Computed values

DD-PBE0 on HSE06 geometries run on monoclinic Ga2O3, Tc atom occupying a Ga lattice site, charge +3, spin 1/2, on the Ga site with 4 O at a mean 1.84 Å, about Cs symmetry, nucleus: Tc with 4 O at 1.73 to 1.76 Å, part of the defect and with the most spin (remark: not checked against measurements) finished: eQV_zz/h for the technetium-99 nucleus = -18.6 MHz